First-principles data

tetragonal Hf₂FeCoSb₂ (No. 115) by r2SCAN -> shear modulus 82 GPa, Young's modulus (Y) 206 GPa
hexagonal Hf₅Si₃N (No. 193) by PBEsol -> shear modulus 121 GPa, Young's modulus (Y) 295 GPa
trigonal Ni₃ZnAl₆ (No. 164) by PBEsol -> shear modulus 85 GPa, Young's modulus (Y) 209 GPa
rhombohedral Sc₂NbMoC₃H (No. 160) by r2SCAN -> shear modulus 135 GPa, Young's modulus (Y) 331 GPa